| Formula | Symmetry | System | Theory | Result |
|---|---|---|---|---|
| Pb2CGe | R3m, no. 160 | - | PBE | density of states at the Fermi level 0.254 states/eV per atom; Fermi velocity averaged over the Fermi surface 8.111 10⁵ m/s |
| NbSiC2 | P6_3mc, no. 186 | at 12 GPa | rVV10 | density of states at the Fermi level 0.452 states/eV per atom |
| fluorite-type cobalt disilicide | - | - | LDA+SOC | density of states at the Fermi level 0.337 states/eV per atom; Fermi velocity averaged over the Fermi surface 7.732 10⁵ m/s |
| BaGa2 | P6/mmm, no. 191 | in the CaGa2 lattice | PBE | density of states at the Fermi level 1.344 states/eV per atom; Fermi velocity averaged over the Fermi surface 2.694 10⁵ m/s |
| YNbC2 | R-3m, no. 166 | - | LDA (VWN) | density of states at the Fermi level 0.175 states/eV per atom; Fermi velocity averaged over the Fermi surface 5.088 10⁵ m/s |
| Fe2Co3Ni3 | Pmmm, no. 47 | - | PBEsol | density of states at the Fermi level 0.853 states/eV per atom; spin polarisation near the Fermi level -60.55 %; maximum site-projected spin moment 2.700 μ_B |
| CaGa2 | I41/amd | - | PBEsol | density of states at the Fermi level 0.515 states/eV per atom; structural energy difference relative to the R-3m form -145.0 meV per atom |
| BePr3PSe4 | P-43m, no. 215 | - | PBEsol | density of states at the Fermi level 3.028 states/eV per atom; spin polarisation near the Fermi level 100 %; maximum site-projected spin moment 1.945 μ_B |
| KAu5 | P6/mmm, no. 191 | - | r²SCAN | density of states at the Fermi level 0.245 states/eV per atom |
| BaSrNb2O6 | P4/mmm, no. 123 | - | PBE | density of states at the Fermi level 0.247 states/eV per atom |
| Ni2AgSn | Fm-3m, no. 225 | +2.4% (111) biaxial strain | revPBE | density of states at the Fermi level 0.617 states/eV per atom; Fermi velocity averaged over the Fermi surface 5.833 10⁵ m/s |
| WTiO4 | Cmmm, no. 65 | +2% (010) biaxial strain, out-of-plane dimension fixed | revPBE | density of states at the Fermi level 0.717 states/eV per atom; strain energy 17.01 meV per atom; average of the two in-plane principal stresses (tension taken as positive) 10.77 GPa |